We ran r²SCAN ΔSCF on r²SCAN+rVV10 geometries on a surface Ni atom (bonded to 6 Al and 4 Ni, and to Al of the adsorbate; 0.2 Å below the adsorbate-free surface's top heavy atom) beside intact adsorbed AlMe2(OiPr) on clean NiAl(110) (surface concentration Γ = 1.08 nm⁻²) (remark: its lab check passed, but had no case like this) and found that its Ni 2p3/2 core-level binding energy relative to EF (calibrated against one experimental peak) is 852.90 eV, its ΔEB(Ni 2p3/2) relative to the substrate line is 0.03 eV, its initial-state term of ΔEB(Ni 2p3/2) relative to the substrate line is -0.01 eV and its final-state contribution to the Ni 2p3/2 core-level shift relative to the substrate peak is 0.04 eV.

We ran PBEsol ΔSCF on r²SCAN+rVV10 geometries on a surface Ni atom (bonded to 4 Si, and to C and Al of the adsorbate; 0.2 Å above the adsorbate-free surface's top heavy atom) beside reacted AlEt3 (split into C4H10Al (on Ni) and C2H5 (on Si)) on clean NiSi(010) (Pnma setting, b the shortest axis) (surface concentration Γ = 0.89 nm⁻²) (remark: its lab check passed, but had no case like this; the thin slab distorts; the surface is metastable, as it has a lower form; its calibration, in a metal, may not carry over; other products may be lower) and found that its Ni 2p3/2 core-level binding energy relative to EF (calibrated against one experimental peak) is 853.16 eV.